Ti_ad on Si/Ti-terminated TiSi(001) (FeB prototype), most stable bulk-truncated termination by r²SCAN (remark: not checked against measurements; its lowest form is Ti on Si's site plus Si adatom; a lower path may exist; may include the magnetism of the slab's underside; uses lower magnetic states in which it wasn't relaxed; this ideal face wouldn't be stable in equilibrium) -> Vineyard hopping prefactor ν across [010] 8.2 THz, imaginary frequency at the top of the migration barrier across [010], given as a positive number 3.5 THz